Computed values

Formula, Space group, Case, Theory, Remark, Result
dissociation of adsorbed SiH2I2 into SiH2I* and I* on Si-terminated NbSi2(10-12) bearing 7.8 CH3O per nm², -, simulation cell of 1.53 nm² in the surface plane, harmonic transition-state theory on optB88-vdW//rev-vdW-DF2, "the same calculation in rev-vdW-DF2 missed its lab check on clean surfaces' barriers; the surface itself rearranges; the layer rearranges into a higher form than its reference, and a lower one may exist; an adsorbed state may be short-lived; the saddle has no imaginary mode on a rigid slab", "log10 of the backward rate constant in s⁻¹ (300 °C, per site at unit coverages) -5.1"
amorphous In-Ga-Zn oxide (In:Ga:Zn = 1:4:1), -, "Ga atom (with a share of the trapped electrons; neighbours O at 1.83, 1.98 and 2.03 Å; nearest metal In at 2.71 Å; 1.55 Å from the defect) at an O vacancy (charge 0; the missing O was bonded to 1 In and 2 Ga; nearest metals In at 1.2 Å, Ga at 1.6 Å, Ga at 3.2 Å, Ga at 3.3 Å and Ga at 3.4 Å)", r2SCAN, not checked against measurements; a learned potential made the glass; includes a lasting rearrangement of the glass; with the core hole its sign may differ, initial-state Ga 1s binding-energy shift (relative to its element's mean in the defect-free film) 0.06 eV; initial-state Ga 1s binding-energy shift (relative to the same atom without the defect) 0.07 eV
molybdenum monophosphide, P-6m2, "free-standing (0001) nanofilm (thickness 3.02 nm), 19 atomic layers, Mo-terminated on both sides, ordered O adlayer of 5.5 atoms/nm² on the top surface", r2SCAN, not checked against measurements, "adsorption energy per O atom (against ½ O2, negative if bound, without zero-point energy) -4.30 eV"
dissociation of adsorbed CH3CCH2 into adsorbed CH2CCH2 and H on the Hf/N-terminated HfN(100) surface, -, -, optB88-vdW//rev-vdW-DF2, the same calculation in rev-vdW-DF2 missed its lab check, activation barrier from the adsorbed reactant 0.85 eV
amorphous Ga-Zn oxide (Ga:Zn = 1:2), -, "9 non-hydroxyl O atoms (those within 4 Å of the defect) at interstitial H (charge -1; as a hydroxyl; nearest metals Zn at 2.3 Å, Zn at 2.4 Å, Zn at 2.6 Å, Zn at 2.7 Å and Ga at 3.0 Å)", r2SCAN, "not checked against measurements; a learned potential made the glass; metals trap two of the electrons, and in HSE06 such forms are almost never as stable as charge +1; includes a lasting rearrangement of the glass; without the cell's charged background, about 0.2 eV higher per unit of positive charge", mean initial-state O 1s binding-energy shift (relative to the same atoms without the defect) 0.11 eV
amorphous In-Ga-Zn-O (In:Ga:Zn = 1:3:2), -, "O atom (bonded to 1 In and 3 Zn; 3.84 Å from the defect) at interstitial H (charge -1; as a hydroxyl; nearest metals Ga at 2.3 Å, Zn at 2.5 Å, Zn at 3.0 Å, In at 3.2 Å and Zn at 3.4 Å)", LAK on r2SCAN geometries, "such values missed their lab check; a learned potential made the glass; metals trap two of the electrons, and in HSE06 such forms are almost never as stable as charge +1", quadrupole coupling C_Q of ¹⁷O -1.85 MHz
Si(001)/SiO2/HfO2 stack, -, added S atom (bonded to 1 H at 1.34 Å and 1 Si at 2.13 Å with an angle of 97°; 0.4 Å into the amorphous SiO2 from the Si/SiO2 interface at the channel's upper face) at a Si dangling bond (backed by two Si and one O) with added SH (charge 0; at the Si/SiO2 interface at the channel's upper face) in a stack, HSE06 ΔSCF, atoms' shifts narrowly missed their lab check; one small model of the interface, "core-level S 2p3/2 binding energy (from the valence band maximum of Si, calibrated to one measured line) 161.81 eV"
gallium mononitride, -, "nitrogen–germanium complex (N_i–Ge_Ga), charge +1, spin 1/2, about C1 symmetry, nucleus: Ga with 4 N at 1.90 to 1.93 Å, 1.9 Å from the atom with the most spin", PBEsol on HSE06 geometries, the isotropic part lacks core polarization, isotropic ⁶⁹Ga hyperfine coupling a 36.7 MHz; axial ⁶⁹Ga hyperfine coupling b (A∥ = a + 2b) 11.2 MHz
ZrSiO4, I41/amd, "vacancy of O next to a vacancy of O, charge -3, spin 1/2, about C1 symmetry, nucleus: O with 1 Si at 1.71 Å and 2 Zr at 2.12 to 2.20 Å, 3.9 Å from the atom with the most spin", HSE06, -, isotropic ¹⁷O hyperfine coupling a 6.72 MHz; axial ¹⁷O hyperfine coupling b (A∥ = a + 2b) -1.26 MHz; quadrupole coupling eQVzz/h of ¹⁷O -3.17 MHz; field-gradient asymmetry η 0.44; net spin on the atom (in its Voronoi cell) -0.004 electrons; net s spin on the atom (in its PAW sphere) -0.001 electrons
regular O atom near the interface of Al2O3 on cation-terminated In0.5Ga0.5As(001), -, "1.2 Å into the amorphous Al2O3 from interface 1, the upper cation-terminated (001) face of In0.5Ga0.5As against Al2O3, total charge +1, reaction: H in a bond of the channel → H on the interface's O", r2SCAN + harmonic transition-state theory, one path at one site in one model; the bonds that change differ from those named; only H's modes are counted; no tunnelling; not checked against measurements, "kinetic isotope effect on the forward rate, hydrogen over deuterium (at 125 °C) 2.2; kinetic isotope effect on the forward rate, hydrogen over deuterium (at 400 °C) 1.8; kinetic isotope effect on the reverse rate, hydrogen over deuterium (at 125 °C) 5.4; kinetic isotope effect on the reverse rate, hydrogen over deuterium (at 400 °C) 2.8"
a-InZnO (In:Zn = 1:5), -, "Zn atom (bonded to 4 O; 3.70 Å from the defect) (the lower in coupling of 2 such) at an O vacancy with one H 2.3 Å away (charge -1; as H on metal; the missing O was bonded to 1 In and 4 Zn; the metals nearest to the vacant site are Zn at 1.5 Å, Zn at 1.7 Å, Zn at 2.0 Å, Zn at 2.4 Å and In at 2.4 Å)", LAK on r2SCAN geometries, "such values missed their lab check; a learned potential made the glass; it may ionize in a larger cell; metals trap two of the electrons, and in HSE06 such forms are almost never as stable as charge +1", quadrupole coupling C_Q of ⁶⁷Zn -22.5 MHz
interstitial H in amorphous In-Nb oxide (In:Nb = 5:1), -, mean over sites, HISS, a learned potential made the glass; not checked against measurements; in r2SCAN it would probably ionise first at some sites, "lowest single-hop barrier (charge -1, H moves among the metals) 1.04 eV"
bare bixbyite In2O3(111), -, "S atom (in SH; bonded to H, and to 2 In of the surface) of reacted H2S (split into SH (on In) and H (on O)), coverage 0.56 per nm²", r2SCAN+rVV10, other products may be lower, bond length S-H 1.34 Å; shortest bond length S-In (to the surface) 2.68 Å; longest bond length S-In (to the surface) 2.72 Å; height above the adsorbate-free surface's top heavy atom 1.0 Å
a-GaZnO (Ga:Zn = 5:1), -, "O atom (of a hydroxyl; neighbours Ga at 1.95 Å (which has 4 O), Ga at 1.99 Å (5 O); H at 0.977 Å; 0.98 Å from the defect) at interstitial H (charge +1; as a hydroxyl; nearest metals Ga at 2.5 Å, Ga at 2.5 Å, Zn at 2.6 Å, Zn at 2.9 Å and Ga at 3.1 Å)", r2SCAN with half a core hole, such values missed their lab check; a learned potential made the glass, shift of the onset of the O K-edge absorption (relative to the same atom without the defect) 1.71 eV; shift of the centroid of the O K-edge absorption (relative to the same atom without the defect) 1.31 eV
zirconium(IV) carbide, Fm-3m, diffusion of interstitial tin, r2SCAN, not checked against measurements, "migration barrier (in all three dimensions) 3.50 eV; solution energy at the highest saddle (against bulk Sn) 12.11 eV; energy of the true interstitial above the lowest form, where it takes a host atom's site 1.85 eV; migration barrier as a true interstitial, never resting on a host atom's site 1.66 eV"
amorphous In-Ga-Zn-O (In:Ga:Zn = 10:1:1), -, "O atom (bonded to 4 In; 1.88 Å from the defect) at an O vacancy with one H 3.1 Å away (charge -1; as H on metal; the missing O was bonded to 4 In; the metals nearest to the vacant site are In at 1.7 Å, In at 1.9 Å, In at 2.2 Å, In at 3.1 Å and In at 3.7 Å)", LAK on r2SCAN geometries, "such values missed their lab check; a learned potential made the glass; it may ionize in a larger cell; metals trap two of the electrons, and in HSE06 such forms are almost never as stable as charge +1", quadrupole coupling C_Q of ¹⁷O 2.30 MHz
the reaction COH* → CO* + H* on Al/Ru-terminated RuAl(110), -, -, harmonic transition-state theory on r2SCAN+rVV10//rev-vdW-DF2, the same calculation in rev-vdW-DF2 missed its lab check on barriers; the slab's lower magnetic state isn't used, "log10 of the forward rate constant in s⁻¹ (200 °C) 4.7; log10 of the forward rate constant in s⁻¹ (300 °C) 6.2; log10 of the forward rate constant in s⁻¹ (400 °C) 7.3; log10 of the backward rate constant in s⁻¹ (300 °C, per site at unit coverages) -5.0"
amorphous In-Ga-Zn-O (In:Ga:Zn = 1:1:2), -, "O atom (bonded to 4 Zn; 2.64 Å from the defect) at an O vacancy (charge +2; the missing O was bonded to 4 Zn; nearest metals Zn at 1.9 Å, Zn at 2.2 Å, Zn at 2.4 Å, Zn at 2.7 Å and Zn at 2.9 Å)", r2SCAN, such values missed their lab check; a learned potential made the glass, quadrupole coupling C_Q of ¹⁷O -1.76 MHz; field-gradient asymmetry η 0.87
W2C, P-31m, "Mn migration by the vacancy mechanism, on W's site, paired with a vacancy of W", PBEsol on r2SCAN geometries, not checked against measurements, solute-vacancy binding energy (positive if they attract) 0.17 eV
amorphous In-Ga oxide (In:Ga = 1:2), -, "O atom (bonded to 1 In and 2 Ga; 3.69 Å from the defect) at interstitial H (charge -1; as a hydroxyl; nearest metals Ga at 2.4 Å, Ga at 2.5 Å, Ga at 2.7 Å, Ga at 2.8 Å and In at 3.2 Å)", HSE06 on r2SCAN geometries, "such values missed their lab check; a learned potential made the glass; it may ionize in a larger cell; metals trap two of the electrons, and in HSE06 such forms are almost never as stable as charge +1", quadrupole coupling C_Q of ¹⁷O 6.00 MHz
H-covered Ge(001)-2×1, -, "reaction H(g) + H* → H2(g) (abstraction by a radical) at a surface Sn atom next to Ge, 2.56 nm² cell", r2SCAN+rVV10, -, zero-point correction to the reaction energy (from the separated reactants to the separated products) 0.10 eV
α-quartz GeO2, P3121, Nb on Ge's site, r2SCAN with HSE06 band edges + a polaron self-interaction correction, less sure for a partly filled d or f shell; a charge may not be stable; the host's gap may be too narrow; this method missed its lab check, transition level above valence band (+1/0) 4.60 eV; transition level below conduction band (+1/0) 0.88 eV
gaseous GeCl3(acac), -, name: (acetylacetonato)trichlorogermane, G0W0@ωB97X-D3(BJ)//ωB97X-D3(BJ), -, "binding energy of occupied level 13 (counted from the highest, with levels of like energy grouped) 15.1 eV; binding energy of occupied level 14 (counted from the highest, with levels of like energy grouped) 15.7 eV; binding energy of occupied level 15 (counted from the highest, with levels of like energy grouped) 15.8 eV; binding energy of occupied level 16 (counted from the highest, with levels of like energy grouped) 16.2 eV; binding energy of occupied level 17 (counted from the highest, with levels of like energy grouped) 16.6 eV; binding energy of occupied level 18 (counted from the highest, with levels of like energy grouped) 17.4 eV"
gaseous WCl5(OtBu), -, name: (tert-butoxo)pentachlorotungsten, ωB97M-V//ωB97X-D3(BJ), not checked against measurements; the ion is at best metastable, adiabatic ionization energy 9.45 eV